tetragonal SrCaIr2N2 (strontium calcium iridium nitride) (P-4m2) was studied in r²SCAN, where its shear modulus of elasticity equals 59.2 GPa, its E equals 153 GPa, its Poisson's ratio equals 0.29, its mass per unit volume equals 8.52 g/cm3, its incompressibility K equals 103 GPa and its A_U equals 3.9.